First-principles data

An O atom (bonded to 1 Ga and 3 Zn at 1.88 to 2.04 Å) in amorphous InGaZnO4 of low density (5.24 g/cm³) (defect-free, quenched sample 1) was studied in LAK on r²SCAN geometries (remark: such values missed their lab check; a learned potential made the glass; the sign means little, as η is near 1), where its ¹⁷O C_Q equals 1.89 MHz.